DFT (PBEsol) run on MgTiAgIn (P4mm) finished: E_f = -0.12 eV/atom
PET-OMAD-S (machine-learned potential) run on MgZn3Hg2S5Se (Cm) finished: E_f = -0.67 eV/atom